| Formula | Space group | System | Theory | Result |
|---|---|---|---|---|
| Ti3CN2 | No. 71 | under biaxial strain of -2.4% in the (010) plane | r²SCAN | longest distance from C to its first shell of neighbours 2.155 Å; strain normal to the (010) plane 1.147 % |
| Si5C7 | Amm2 | at 1 GPa | rev-vdW-DF2 | longest distance from C to its first shell of neighbours 1.759 Å; change in volume -3.476 % |
| VW2CN2 | No. 8 | under biaxial strain of -3% in the (010) plane | GGA-PBEsol | longest distance from C to its first shell of neighbours 2.143 Å; strain normal to the (010) plane 1.824 % |
| Ti4CN3 | No. 47 | - | GGA-PBEsol | longest distance from C to its first shell of neighbours 2.128 Å |
| TaNb5C2N4 | No. 12 | under biaxial strain of +0.8% in the (010) plane | r²SCAN | longest distance from C to its first shell of neighbours 2.188 Å; strain normal to the (010) plane -0.588 % |
| TiSiC2 | No. 8 | under biaxial strain of -0.8% in the (001) plane | GGA-PBE | longest distance from C to its first shell of neighbours 2.069 Å; strain normal to the (001) plane 0.612 % |
| Nb3CN2 | Pmmn | -1% biaxial strain in the (001) plane | GGA-PBE | longest distance from C to its first shell of neighbours 2.196 Å; strain normal to the (001) plane 0.897 % |
| GeC3O8 | No. 5 | uniaxial [100] strain of +1% | r²SCAN | longest distance from C to its first shell of neighbours 1.468 Å; mean transverse strain -0.246 % |
| Ta5NbC3 | Cm | -1% biaxial strain in the (100) plane | r²SCAN | longest distance from C to its first shell of neighbours 2.206 Å; strain normal to the (100) plane 0.724 % |
| tantalum tungsten vanadium carbide (Ta3WVC5) | No. 44 | under biaxial strain of +1% in the (001) plane | GGA-PBEsol | longest distance from C to its first shell of neighbours 2.224 Å; strain normal to the (001) plane -0.693 % |
| tantalum molybdenum vanadium carbide (Ta2MoVC4) | No. 12 | under biaxial strain of -1% in the (001) plane | r²SCAN | longest distance from C to its first shell of neighbours 2.227 Å; strain normal to the (001) plane 0.598 % |
| Si2CSn | No. 25 | under 12 GPa | GGA-PBE | longest distance from C to its first shell of neighbours 1.867 Å; change in volume -9.579 % |
| GeC | No. 6 | uniaxial [100] strain of +2% | r²SCAN | longest distance from C to its first shell of neighbours 1.992 Å; mean transverse strain -0.247 % |
| Nb2CN | No. 44 | under biaxial strain of -1.5% in the (010) plane | GGA-PBE | longest distance from C to its first shell of neighbours 2.252 Å; strain normal to the (010) plane 0.461 % |
| SnSi2CGe2 | No. 44 | under biaxial strain of +2.4% in the (010) plane | GGA-PBE | longest distance from C to its first shell of neighbours 1.899 Å; strain normal to the (010) plane -0.935 % |
| tungsten molybdenum carbide (WMo3C4) | No. 25 | under biaxial strain of +2.4% in the (001) plane | r²SCAN | longest distance from C to its first shell of neighbours 2.242 Å; strain normal to the (001) plane -1.382 % |
| ZrTa3C4 | C2/m | +1% biaxial strain in the (001) plane | r²SCAN | longest distance from C to its first shell of neighbours 2.316 Å; strain normal to the (001) plane -0.485 % |
| SnSi3C2Ge2 | No. 6 | under 20 GPa | r²SCAN | longest distance from C to its first shell of neighbours 1.901 Å; change in volume -12.88 % |
| Nb4CP3 | Pmmm | - | GGA-PBEsol | longest distance from C to its first shell of neighbours 2.449 Å |
| Si2CGe | Pmn21 | -2.25% biaxial strain in the (001) plane | GGA-PBE | longest distance from C to its first shell of neighbours 1.983 Å; strain normal to the (001) plane 1.845 % |
| lithium carbide (LiC) | No. 71 | under biaxial strain of +1.2% in the (001) plane | GGA-PBEsol | longest distance from C to its first shell of neighbours 1.260 Å; strain normal to the (001) plane -0.402 % |
| Ti2CN | No. 25 | uniaxial [010] strain of +1.6% | r²SCAN | longest distance from C to its first shell of neighbours 2.195 Å; mean transverse strain -0.293 % |
| TaNb2CN2 | No. 44 | under biaxial strain of -3% in the (001) plane | r²SCAN | longest distance from C to its first shell of neighbours 2.130 Å; strain normal to the (001) plane 2.826 % |
| NbMnC | Pnc2 | - | GGA-PBEsol | longest distance from C to its first shell of neighbours 2.118 Å |
| titanium tantalum carbide (TiTaC2) | No. 12 | uniaxial [001] strain of +0.75% | r²SCAN | longest distance from C to its first shell of neighbours 2.249 Å; mean transverse strain -0.153 % |
| Nb2CSi | Pmmn | at 8 GPa | r²SCAN | longest distance from C to its first shell of neighbours 2.372 Å; change in volume -3.856 % |
| PbSi3CGe3 | No. 25 | under biaxial strain of +1% in the (100) plane | GGA-PBEsol | longest distance from C to its first shell of neighbours 2.035 Å; strain normal to the (100) plane -0.677 % |
| Ni2TeCS2 | No. 4 | under biaxial strain of -0.5% in the (001) plane | GGA-PBE | longest distance from C to its first shell of neighbours 2.083 Å; strain normal to the (001) plane 0.519 % |
| Ti4Nb2C3N3 | No. 6 | under biaxial strain of -0.8% in the (001) plane | r²SCAN | longest distance from C to its first shell of neighbours 2.172 Å; strain normal to the (001) plane 0.551 % |
| TaNb3C2N2 | No. 25 | under biaxial strain of -0.75% in the (100) plane | GGA-PBE | longest distance from C to its first shell of neighbours 2.223 Å; strain normal to the (100) plane 0.500 % |
| CaCO3 | No. 62 | under biaxial strain of -1% in the (010) plane | GGA-PBE | longest distance from C to its first shell of neighbours 1.303 Å; strain normal to the (010) plane 0.711 % |
| SiGeC14 | Imm2 | -1.5% biaxial strain in the (001) plane | GGA-PBE | longest distance from C to its first shell of neighbours 1.785 Å; strain normal to the (001) plane 0.535 % |